## NaLiNb$_2$O$_6$ (space group R3)
DFT-HSE06 results
remark: doubtful: it includes the strain energy of another functional's geometry
E$_{mix}$ (ref. LiNbO$_3$ and NaNbO$_3$, both R3c): 16.17 meV/atom